Calculated properties

a-SiO$_2$ with 4.1 F/nm², etch step (*O)2SiF2 + Cl(g) → (*O)SiClF2 + *O• (Cl• breaking the Si-O back bond, from the Si side), Si site with initial d(Si–F) = 1.56, 1.58 Å and d(Si–O) = 1.60, 1.61 Å, 1.45 nm² supercell
functional: r2SCAN+rVV10
remark: one patch of a glass that a learned potential made; one site of one small amorphous model; the surface is metastable, as it has a lower form
q$_{TS}$(O) of the reacting atom (Bader): -1.02 e
q$_{TS}$(Si) of the reacting atom (Bader): 3.32 e
q$_{TS}$(Cl) of the reacting atom (Bader): -0.72 e